Computed values

Calculations on a F substitutional on O in cubic Y4O (#221) (1-in-8 replacement) with hybrid DFT (HSE06) yield an average DOS within approximately ±0.4 eV of the Fermi level of 1.037 states/eV per atom. With DFT (PBEsol), we obtain for neutral interstitial B in cubic ThMg2 (#227) (periodic cell with 24 atoms) an average DOS within approximately ±0.4 eV of the Fermi level of 0.903 states/eV per atom.